{"formula": "GeSb2Se7", "sg": "P1", "xc": "r2SCAN+rVV10", "calculated least direct gap [eV]": 0.64}
{"formula": "cubic ZrNbFe₄", "sg": "No. 216", "xc": "DFT (r2SCAN)", "largest atomic moment [μB]": 2.50, "magnetisation [T]": 1.03, "size of the spin polarisation at Fermi level [%]": 24, "lead of parallel spins over the best other order [meV per magnetic atom]": 68}
{"formula": "trigonal Sr₇Tc₉O₂₇", "sg": "No. 162", "case": "double counting: following, bands: pbesol, kelvin: 600", "xc": "PBEsol+DMFT at 600 K, paramagnetic", "paramagnet's gap by DMFT [eV]": 0.0, "lasting local moment by DMFT [μB]": 1.88, "instantaneous local moment by DMFT [μB]": 2.38}
{"formula": "monoclinic TiIrO₄", "sg": "No. 13", "xc": "DFT (r2SCAN)", "magnetic moment [μB/atom]": 0.0}
{"formula": "monoclinic Sr₃CoNbN₄", "sg": "No. 15", "xc": "DFT (r2SCAN)", "density [g/cm³]": 4.85, "energy above competing phases [meV/atom]": 206, "cohesive energy [eV/atom]": 4.82, "states at Fermi level [per eV per atom]": 0.06}
{"formula": "monoclinic Pt₂ScInTe₅", "sg": "No. 12", "case": "spin-paired calculation", "xc": "r2SCAN+rVV10", "density [g/cm³]": 8.41, "cohesive energy [eV/atom]": 4.17, "states at Fermi level [per eV per atom]": 0.334}
{"formula": "Ni2CrRuO6", "sg": "R-3", "xc": "r2SCAN+U", "density [g/cm³]": 6.00, "energy above competing phases [meV/atom]": 67}
{"formula": "Mg10MnBi6Te2", "sg": "Pm", "xc": "r2SCAN+rVV10", "volume [Å³/atom]": 28}
{"formula": "cubic Nb₂WMn", "sg": "No. 225", "xc": "revTPSS", "volume [Å³/atom]": 15}
{"formula": "monoclinic Ge₂S₄F", "sg": "No. 14", "xc": "r2SCAN+rVV10", "volume [Å³/atom]": 23}
{"formula": "monoclinic AgTiVO₅", "sg": "No. 12", "xc": "DFT (r2SCAN)", "volume [Å³/atom]": 12}
{"formula": "tetragonal NaSr₅Ti₄V₂N₁₂", "sg": "No. 99", "case": "double counting: fixed, bands: pbesol, kelvin: 600", "xc": "PBEsol+DMFT at 600 K with a fixed double counting, paramagnetic", "paramagnet's gap by DMFT [eV]": 0.0, "mass enhancement by DMFT": 1.29, "electronic heat capacity coefficient γ by DMFT, per formula unit [mJ/(mol K²)]": 8.0, "paramagnet's largest lasting local moment along one axis by DMFT [μB]": 0.26, "largest instantaneous local moment along one axis by DMFT [μB]": 1.64}
{"formula": "WMoN4", "sg": "P63/mmc", "xc": "DFT (r2SCAN)", "volume [Å³/atom]": 10}
{"formula": "Sr2CuTaO6", "sg": "I4/m", "xc": "r2SCAN+U", "formation energy [eV/atom]": -2.7}
{"formula": "cubic MnNi₃Si₈", "sg": "No. 221", "xc": "DFT (r2SCAN)", "formation energy [eV/atom]": -0.3}
{"formula": "Sr3MnAsF5", "sg": "P4/nmm", "xc": "r2SCAN+U", "gain of a spin spiral over the lowest collinear order [meV per magnetic atom]": 0.0, "angle from collinear of the spiral's nearest spins that turn [°]": 0.00, "twist of the spin spiral [° per nm]": 0}